Computed values

the gas-phase reaction Cu(acac)(NCMe) → Cu(acac) + MeCN (NCMe: acetonitrile, acac: acetylacetonato) was studied in r²SCAN-D4//PBE0-D3(BJ) (remark: this method missed its lab check), where its bond dissociation enthalpy at 298 K equals 144.1 kJ mol⁻¹. Within r²SCAN-D4//PBE0-D3(BJ), the gas-phase reaction AsCl2Br → AsCl2 + Br is found to have a bond dissociation enthalpy at 298 K of 254.1 kJ mol⁻¹. Within ωB97M-V//PBE0-D3(BJ), the gas-phase reaction Mn(iPrCp)2 → Mn(iPrCp) + iPrCp (remark: not checked against measurements; the functionals disagree widely; a ground state's spin is unsure) is found to have a bond dissociation enthalpy at 298 K of 309.9 kJ mol⁻¹, a ΔrG (298 K, 1 bar) of 235 kJ mol⁻¹, a ΔrG (500 K, 1 bar) of 182 kJ mol⁻¹ and a ΔrG (700 K, 1 bar) of 129 kJ mol⁻¹. Within ωB97M-V//PBE0-D3(BJ), the gas-phase reaction Mg(vinyl)Cl → MgCl + vinyl (remark: not checked against measurements) is found to have a bond dissociation enthalpy at 298 K of 305.2 kJ mol⁻¹, a ΔrG (298 K, 1 bar) of 261 kJ mol⁻¹, a ΔrG (500 K, 1 bar) of 230 kJ mol⁻¹ and a ΔrG (700 K, 1 bar) of 199 kJ mol⁻¹.